First-principles data

formula & space group & theory & remark & formation energy [eV/atom] \\
\hline
ZnPt2LaSi & P4/nmm, no. 129 & GGA-PBEsol & - & -1.0 \\
In6PSb5 & C2/m, no. 12 & r2SCAN meta-GGA & - & 0.0 \\
Sn3PdInNi6Sb & Pmm2, no. 25 & HSE06 hybrid DFT & - & -0.2 \\
TiHf2SiGe & Pmc2_1, no. 26 & DFT-LDA & doubtful: it includes the strain energy of another functional's geometry & -0.8 \\
ZnMg3Si4N8 & P1, no. 1 & DFT-LDA & doubtful: it includes the strain energy of another functional's geometry & -1.4 \\
Ta2Mo3 & P4/mmm & optB88-vdW & doubtful: it includes the strain energy of another functional's geometry & -0.2 \\
InAu5 & R32, no. 155 & GGA-PBEsol & - & -0.1 \\
SrBaPBr & R3m, no. 160 & r2SCAN meta-GGA & - & -1.9 \\
CuAg2InTiSe4 & P-42m & DFT-LDA & - & -0.4 \\
GaInAs2 & Cmmm, no. 65 & mBEEF & doubtful: it includes the strain energy of another functional's geometry & -0.3 \\
Ag3Cu & P63/mmc & WC & doubtful: it includes the strain energy of another functional's geometry & 0.1 \\
AgMgCl3 & P2_1/m, no. 11 & HSE06 hybrid DFT & doubtful: it includes the strain energy of another functional's geometry & -1.4 \\
Zn6Mg2CaSr7 & Fmm2, no. 42 & GGA-PBEsol & - & -0.1 \\
Bi2Cs2O5 & P1, no. 1 & WC & doubtful: it includes the strain energy of another functional's geometry & -1.3 \\
Zn4CdS4Se & I-4 & GGA-PBEsol & - & -0.8 \\
PtLi4O4 & I4/m, no. 87 & r2SCAN meta-GGA & - & -1.5 \\